Simulation summary

Within r2SCAN, Hg1 Pb26 [Fm-3m] is found to have a formation energy from the elements of 0.0 eV per atom.

Within r2SCAN+rVV10, Hg1 Se2 Y4 [Cmcm] is found to have a formation energy from the elements of -1.4 eV per atom.

Within r2SCAN+rVV10, Ba3 O7 Ti2 [I4/mmm] is found to have a formation energy from the elements of -3.4 eV per atom.

Ba1 F1 Se1 [Cmce] was studied in r2SCAN, where its formation energy from the elements equals -2.9 eV per atom.